Crystal	Space group	Case	Theory	Result
TeZn	P6_3/mmc	on the lattice of MnTe	PBE	density of states within about 0.2 eV of the Fermi level 0.277 states/eV per atom; mean Fermi velocity 4.996 10⁵ m/s
Ga2P5Sb3	R3m	-	PBE	density of states within about 0.2 eV of the Fermi level 0.275 states/eV per atom
CHfNTi	R3m	-1% uniaxial strain along [11-20]	PBE	density of states within about 0.2 eV of the Fermi level 0.309 states/eV per atom; mean Fermi velocity 6.458 10⁵ m/s; energy relative to the unstrained cell 1.552 meV/atom; uniaxial stress, positive in tension -4.497 GPa
purple plague (AuAl2)	Fm-3m	-	PBE	density of states within about 0.2 eV of the Fermi level 0.305 states/eV per atom; mean Fermi velocity 11.00 10⁵ m/s